{"compound": "Co₂IrBi", "space_group": "C2/m", "method": "r2SCAN+rVV10", "density ρ [g/cm^3]": 12.35, "energy relative to competing phases [meV/atom]": 84, "atomization energy per atom [eV/atom]": 4.97, "Fermi-level density of states [per eV per atom]": 0.71}
{"compound": "AlOsO₄", "space_group": "P4̄2₁m", "method": "r2SCAN", "density ρ [g/cm^3]": 7.86, "energy relative to competing phases [meV/atom]": -2, "atomization energy per atom [eV/atom]": 5.86}
{"compound": "FeTa3O6F6", "space_group": "P-1", "method": "r2SCAN+U+rVV10", "density ρ [g/cm^3]": 6.21}
{"compound": "BeMoO₄", "space_group": "P1̄", "method": "r2SCAN+rVV10", "density ρ [g/cm^3]": 3.61, "energy relative to competing phases [meV/atom]": 35, "atomization energy per atom [eV/atom]": 5.91}
{"compound": "Pd7H5", "space_group": "Immm", "method": "r2SCAN", "density ρ [g/cm^3]": 10.67, "energy relative to competing phases [meV/atom]": 37, "atomization energy per atom [eV/atom]": 3.43, "Fermi-level density of states [per eV per atom]": 0.26}
{"compound": "MgAl₂SiO₆", "space_group": "Pnma", "method": "r2SCAN", "density ρ [g/cm^3]": 3.64, "energy relative to competing phases [meV/atom]": 34, "atomization energy per atom [eV/atom]": 6.22}
{"compound": "BaHgSnTe₄", "space_group": "Fdd2", "method": "r2SCAN+rVV10", "density ρ [g/cm^3]": 6.04, "energy relative to competing phases [meV/atom]": 13, "atomization energy per atom [eV/atom]": 3.07}
{"compound": "YFe₅", "space_group": "I4mm", "method": "r2SCAN", "density ρ [g/cm^3]": 6.92, "energy relative to competing phases [meV/atom]": 84, "atomization energy per atom [eV/atom]": 4.50, "Fermi-level density of states [per eV per atom]": 0.63}
{"compound": "CaC₂", "space_group": "P1̄", "method": "r2SCAN", "density ρ [g/cm^3]": 2.43, "energy relative to competing phases [meV/atom]": 97, "atomization energy per atom [eV/atom]": 5.91, "lab value": "CaC2 (I4/mmm): density = 2.22 g/cm³ (specific gravity)"}
{"compound": "CuMgNiCoSe₄", "space_group": "P2₁/m", "method": "r2SCAN+rVV10", "density ρ [g/cm^3]": 5.70, "energy relative to competing phases [meV/atom]": 78, "atomization energy per atom [eV/atom]": 3.88, "Fermi-level density of states [per eV per atom]": 0.37}
{"compound": "ScAlSiO₅", "space_group": "P1̄", "method": "r2SCAN", "density ρ [g/cm^3]": 3.29, "energy relative to competing phases [meV/atom]": 53, "atomization energy per atom [eV/atom]": 6.66}
{"compound": "GeRuO4", "space_group": "Cmcm", "method": "r2SCAN", "density ρ [g/cm^3]": 5.66, "energy relative to competing phases [meV/atom]": 182, "atomization energy per atom [eV/atom]": 4.91}
{"compound": "Zn₃InAlN₄", "space_group": "Pc", "method": "r2SCAN", "density ρ [g/cm^3]": 5.99, "energy relative to competing phases [meV/atom]": 27, "atomization energy per atom [eV/atom]": 3.66, "Fermi-level density of states [per eV per atom]": 0.00}
{"compound": "FeVO₃", "space_group": "P1̄", "method": "r2SCAN+U", "density ρ [g/cm^3]": 4.64, "energy relative to competing phases [meV/atom]": 37}
{"compound": "Cu₃MnCr₄O₁₂", "space_group": "Im3̄", "method": "r2SCAN", "density ρ [g/cm^3]": 5.76, "energy relative to competing phases [meV/atom]": 105, "atomization energy per atom [eV/atom]": 4.84, "Fermi-level density of states [per eV per atom]": 0.54}
{"compound": "MnTiIrO₆", "space_group": "Pna2₁", "method": "r2SCAN+U", "density ρ [g/cm^3]": 7.16, "energy relative to competing phases [meV/atom]": 69}